Compound	Space group	Case	Functional	Remark	Energy of formation [eV]
Ir$_4$YCa	F$\bar{4}$3m	neutral Ir on the Y site (IrY), 24-atom cell, from the pure elements	r2SCAN	-	4.6
GaIn$_6$Sb$_7$	P1	neutral Ga on the Sb site (GaSb) (site 7 of 7), 28-atom cell, from the pure elements	HSE06	doubtful: it includes the strain energy of another functional's geometry	1.8
KGeH$_3$	Pmn2$_1$	neutral Ge vacancy (VGe), 40-atom cell, from the pure elements	PBEsol+D3	doubtful: it includes the strain energy of another functional's geometry	0.9
Ca2Pd3AgSb4	P-4m2	neutral Sb vacancy (site 1 of 3), 30-atom cell, from the pure elements	PBEsol	-	1.2